Computed values

According to rev-vdW-DF2//r²SCAN+rVV10, the reaction 2 CH3SO3* → C2H6SO3* + SO3* at a full inhibitor layer of methanesulfonic acid (bound by MeSO3H → CH3SO3* + ½ H2; 5.6 per nm²) on bare TiN(100) (1.78 nm² cell) (remark: r2SCAN+rVV10 missed its lab check on layers' densities and losses; other bonds change too; the products may lie far above their lowest places) has a reaction energy ΔE, products in the adsorbed state of 2.00 eV. At the r²SCAN+rVV10 level, the reaction O-H* + InMe3 → O-InMe2* + CH4 (InMe3 = trimethylindium) at a full inhibitor layer of butanethiol (bound by BuSH + OH* → C4H9S* + H2O; 3.3 per nm²) on amorphous HfO$_2$ with 6.7×10¹⁴ OH/cm² (1.19 nm² cell) (remark: one patch of a glass that a learned potential made) shows a q$_B$(reacting O, TS) from Bader charge analysis of -1.29 e, a q$_B$(reacting H, TS) from Bader charge analysis of 0.48 e, a q$_B$(reacting In, TS) from Bader charge analysis of 1.30 e and a q$_B$(reacting C, TS) from Bader charge analysis of -0.49 e. According to transition-state theory on rev-vdW-DF2//r²SCAN+rVV10, H2 adsorbed on methylated amorphous SiO2 (a model of SiOCH), with 2.8 Si-CH3 and 1.4 OH per nm², carrying the product of O-H* + Mo(C6H6)2 → O-Mo(C6H6)(C6H6·H)* (1.45 nm² cell) (remark: not checked against measurements; one patch of a glass that a learned potential made; the slab may have a lower form) has a log10 of the rate constant for non-dissociative desorption in s⁻¹ at 150 °C of 12.8, a log10 of the rate constant for non-dissociative desorption in s⁻¹ at 250 °C of 12.8, a log10 of the rate constant for non-dissociative desorption in s⁻¹ at 350 °C of 12.7 and a log10 of the rate constant for non-dissociative desorption in s⁻¹ at 450 °C of 12.7.